At the HSE06@PBE level, the (11-20) facet of InAlN2 (R3m, #160) (6.6 Å film) shows a VBM depth below vacuum of 6.09 eV.
According to r2SCAN+D4, the (10-10) facet of wurtzite gallium nitride (11.0 Å film) has a VBM depth below vacuum of 5.85 eV. In the lab, GaN (P63mc) shows an ionisation energy of 7.5 eV (p-type; sum of electron affinity and band gap).
At the DFT-PBEsol level, the (11-20) surface of BeMgO2 (P3m1) (9.1 Å film) shows a VBM depth below vacuum of 5.43 eV.
According to PBE0@PBE, a free-standing 2D crystal of HPbOCl (C2/m, #12) (2 layers) has a VBM depth below vacuum of 6.98 eV.
At the DFT-PBE level, the (0001) facet of ε-indium sulfide (11.7 Å film) shows a VBM depth below vacuum of 6.76 eV.
According to DFT-PBEsol, the (10-10) facet of ScGaN2 (R-3m, #166) (3.6 Å film) has a VBM depth below vacuum of 4.48 eV.
At the DFT (r2SCAN) level, a free-standing 2D crystal of InGaSe2 shows a VBM depth below vacuum of 6.14 eV.
At the DFT-PBEsol level, a free-standing 2D crystal of Si7C shows a VBM depth below vacuum of 4.76 eV.
At the DFT-PBEsol level, the (100) facet of silica (P21, #4) (13.1 Å film) shows a VBM depth below vacuum of 6.51 eV. Measurements on SiO2 (amorphous) find an ionisation energy of 9.4 eV.
At the DFT-PBEsol level, the (11-20) facet of Hg4ZnSeTe4 (R3m, #160) (6.7 Å film) shows a VBM depth below vacuum of 5.03 eV.
At the WC level, the (110) facet of B3 beryllium sulfide (15.5 Å film) shows a VBM depth below vacuum of 6.44 eV.
According to PBE+D3(BJ), the (11-20) surface of rhombohedral LaAlO3 (R-3c) (10.7 Å film) has a VBM depth below vacuum of 6.23 eV.